Computed values

Compound & Method & Remark & WF_eff [eV] & Metal work function after separation from the dielectric [eV] \\
\hline
Sr3Lu on amorphous SiO2 & r²SCAN & a learned potential made the glass & 2.958 & 2.511 \\